With PBE0-D3(BJ)//ωB97X-D3(BJ), we obtain for the vapor-phase conversion of PtCl₂(CO)₂ to Pt(N(CH₃)₂)Cl(CO)₂ by protonolysis with HN(CH₃)₂ (byproduct HCl) (remark: the same calculation in ωB97M-V missed its lab check on transition metals' reaction enthalpies) a reaction enthalpy at 298 K of 83.3 kJ/mol.

With ωB97M-V//ωB97X-D3(BJ), we obtain for the gas-phase ligand-exchange reaction NbI₅ + SiH₃N(CH₃)₂ → Nb(N(CH₃)₂)I4 + SiH₃I (remark: not checked against measurements) a reaction enthalpy at 298 K of -53.2 kJ/mol, a Gibbs energy of reaction at 100 °C and 1 bar of -53.3 kJ/mol, a Gibbs energy of reaction at 200 °C and 1 bar of -53.2 kJ/mol, a Gibbs energy of reaction at 300 °C and 1 bar of -53.1 kJ/mol and a Gibbs energy of reaction at 400 °C and 1 bar of -53.1 kJ/mol.

With ωB97M-V//PBE0-D3(BJ), we obtain for the gas-phase reaction BH2(NiPr2) → BH + HNiPr2 (remark: not checked against measurements) a reaction enthalpy at 298 K of 500.7 kJ/mol, a Gibbs energy of reaction at 298 K and 1 bar of 453 kJ/mol, a Gibbs energy of reaction at 500 K and 1 bar of 420 kJ/mol and a Gibbs energy of reaction at 700 K and 1 bar of 387 kJ/mol.

Calculations on the gas-phase reaction Ge(hmds)2 + HF → GeF(hmds) + SiMe3(NHSiMe3) (hmds: bis(trimethylsilyl)amido) with PBE0-D3(BJ) (remark: not checked against measurements) yield a reaction enthalpy at 298 K of -77.9 kJ/mol and a reaction entropy at 298 K and 1 bar of 88 J/(mol K).

Calculations on the vapor-phase ligand metathesis of Co(CH₂CHCH₂)(CO)₃ with Zn(C₂H₅)₂ giving Co(C₂H₅)(CO)₃ and Zn(CH₂CHCH₂)(C₂H₅) with CCSD(T)//ωB97X-D3(BJ) (remark: not checked against measurements; a large T1 diagnostic) yield a reaction enthalpy at 298 K of 84.1 kJ/mol.

With r2SCAN-D4//PBE0-D3(BJ), we obtain for the gas-phase reaction Al(N(CH3)2)2(acac) → Al(N(CH3)2)2(CH3) + CH3C(O)CHCO (acac: acetylacetonate) (remark: not checked against measurements) a reaction enthalpy at 298 K of 334.4 kJ/mol.

With PW6B95-D3(BJ)//ωB97X-D3(BJ), we obtain for the gas-phase oxidative-addition pathway from RhH(CO)₃ + SiH₂Cl₂ to RhH₂(SiHCl₂)(CO)₃ (remark: the same calculation in ωB97M-V missed its lab check on transition metals' reaction enthalpies) a reaction enthalpy at 298 K of -59.0 kJ/mol.

Calculations on the gas-phase reaction BH2OC(CH3)(CHC(CH3)(O)) → CH3C(O)CHCCH2 + BH2OH with r2SCAN-D4//PBE0-D3(BJ) (remark: not checked against measurements) yield a reaction enthalpy at 298 K of 216.6 kJ/mol.

Calculations on the gas-phase reaction Al(CH3)Cl2 → Al(CH3)Cl + Cl with RPBE//PBE0-D3(BJ) (remark: not checked against measurements) yield a reaction enthalpy at 298 K of 455.6 kJ/mol.

With PW6B95-D3(BJ)//ωB97X-D3(BJ), we obtain for the vapor-phase ligand metathesis of MoO₂F₂ with Al(CH₃)₂Cl giving MoO₂ClF and Al(CH₃)₂F (remark: not checked against measurements) a reaction enthalpy at 298 K of -25.9 kJ/mol.

With CCSD(T)//PBE0-D3(BJ), we obtain for the gas-phase reaction SnH3(OiPr) → SnH3(OH) + propene (remark: not checked against measurements) a reaction enthalpy at 298 K of 57.5 kJ/mol.

Calculations on the gas-phase reaction V(NMe2)4 + NH3 → V(NH2)(NMe2)3 + HNMe2 with ωB97M(2)//PBE0-D3(BJ) (remark: not checked against measurements) yield a reaction enthalpy at 298 K of 21.8 kJ/mol.

With r2SCAN-D4//PBE0-D3(BJ), we obtain for the gas-phase reaction Al(N(CH3)2)2(dmap) → Al(N(CH3)2)2 + dmap (dmap: 1-dimethylamino-2-propoxide) (remark: not checked against measurements) a reaction enthalpy at 298 K of 515.9 kJ/mol.

With ωB97M-V//ωB97X-D3(BJ), we obtain for AlH(CH₃)₂ + CH₃OH → AlH(CH₃O)(CH₃) + CH₄ (gas-phase protonolysis) a reaction enthalpy at 298 K of -145.0 kJ/mol, a Gibbs energy of reaction at 100 °C and 1 bar of -134.4 kJ/mol, a Gibbs energy of reaction at 200 °C and 1 bar of -131.5 kJ/mol, a Gibbs energy of reaction at 300 °C and 1 bar of -128.5 kJ/mol and a Gibbs energy of reaction at 400 °C and 1 bar of -125.4 kJ/mol.

With ωB97M-V//PBE0-D3(BJ), we obtain for the gas-phase reaction Zn(NMe2)2 → ZnH(NMe2) + MeN=CH2 (remark: not checked against measurements) a reaction enthalpy at 298 K of 89.7 kJ/mol, a Gibbs energy of reaction at 298 K and 1 bar of 40 kJ/mol, a Gibbs energy of reaction at 500 K and 1 bar of 3 kJ/mol and a Gibbs energy of reaction at 700 K and 1 bar of -35 kJ/mol.

Calculations on the vapor-phase ligand metathesis of Ga(CH₃)₃ with SiH₂I₂ giving Ga(CH₃)₂I and SiH₂ICH₃ with ωB97M-V//ωB97X-D3(BJ) (remark: not checked against measurements) yield a reaction enthalpy at 298 K of -88.8 kJ/mol, a Gibbs energy of reaction at 100 °C and 1 bar of -90.7 kJ/mol, a Gibbs energy of reaction at 200 °C and 1 bar of -91.7 kJ/mol, a Gibbs energy of reaction at 300 °C and 1 bar of -92.7 kJ/mol and a Gibbs energy of reaction at 400 °C and 1 bar of -93.7 kJ/mol.

With CCSD(T)//PBE0-D3(BJ), we obtain for the gas-phase reaction BH2Br → BBr + H2 (remark: not checked against measurements) a reaction enthalpy at 298 K of 262.3 kJ/mol.

Calculations on the gas-phase reaction HfCp2Cl2 + cyclo[OSiH2OSiH2OSiH2] → Hf(OSiH2OSiH2OSiH2Cl)Cp2Cl (second reactant: a molecular model of a siloxane ring of three Si; surface modeled: silica) with PBE0-D3(BJ)//ωB97X-D3(BJ) (remark: not checked against measurements) yield a reaction enthalpy at 298 K of -10.6 kJ/mol.

Calculations on the gas-phase ligand exchange TiF4 + Zn(C2H5)2 → Ti(C2H5)F3 + Zn(C2H5)F with ωB97M-V//ωB97X-D3(BJ) (remark: not checked against measurements) yield a reaction enthalpy at 298 K of 61.0 kJ/mol, a Gibbs energy of reaction at 100 °C and 1 bar of 53.5 kJ/mol, a Gibbs energy of reaction at 200 °C and 1 bar of 51.3 kJ/mol, a Gibbs energy of reaction at 300 °C and 1 bar of 49.1 kJ/mol and a Gibbs energy of reaction at 400 °C and 1 bar of 46.9 kJ/mol.

With PBE0-D3(BJ), we obtain for the gas-phase reaction MoO2Br2 → MoO2Br + Br (remark: not checked against measurements) a reaction enthalpy at 298 K of 350.4 kJ/mol and a reaction entropy at 298 K and 1 bar of 148 J/(mol K).

Calculations on the gas-phase reaction BH2Me → BH + CH4 with ωB97M(2)//PBE0-D3(BJ) (remark: not checked against measurements) yield a reaction enthalpy at 298 K of 354.9 kJ/mol.

With rev-vdW-DF2//PBE0-D3(BJ), we obtain for the gas-phase reaction Al(CH3CH2CH2CH2)(CH3)2 → Al(CH3)2 + CH3CH2CH2CH2 (remark: not checked against measurements) a reaction enthalpy at 298 K of 306.6 kJ/mol.

Calculations on the gas-phase abstraction Ir(MeCp)(chd) + OH → Ir(cyclo[CH2CHCHCHCHCH])(MeCp) + H2O (chd: 1,3-cyclohexadiene) with r2SCAN-D4//ωB97X-D3(BJ) (remark: the same calculation in ωB97M-V missed its lab check on transition metals' reaction enthalpies) yield a reaction enthalpy at 298 K of -125.9 kJ/mol.

With optB88-vdW//PBE0-D3(BJ), we obtain for the gas-phase reaction Pt(MeCp)(CH3)3 → Pt(CH3)2 + cyclo[C(CH3)CH(CH3)CHCHCH] (remark: not checked against measurements) a reaction enthalpy at 298 K of 121.2 kJ/mol.